Simulation summary

zinc-blende SiGe by GFN1-xTB (tight binding) → longitudinal sound speed in the polycrystalline material 5.962 km s⁻¹, S-wave velocity of the polycrystalline material 3.288 km s⁻¹, θD^el 382.9 K
Ti2VMoSi4 (Pmm2) by PET-OMAD-S (machine-learned potential) (remark: doubtful: it relaxed to a cell whose proportions differ from the given one's by over 8%) → isotropic shear modulus μ (Hill approximation) 72.87 GPa, modulus of elasticity (Hill average) 190.1 GPa, VRH Poisson's ratio 0.304, longitudinal sound speed in the polycrystalline material 7.010 km s⁻¹, S-wave velocity of the polycrystalline material 3.717 km s⁻¹, θD^el 513.5 K
VMnO₃ (#148) by HSE06 → magnetization M 0.80 Bohr magnetons per atom
MoNb₃S₇Se (#156) by rev-vdW-DF2 (remark: doubtful) → mean density of states in a window of roughly ±0.4 eV centred on EF 0.532 states/eV per atom